[DFT-PBE] Al₃PAs₂ [#119]: ε(0) = 11.1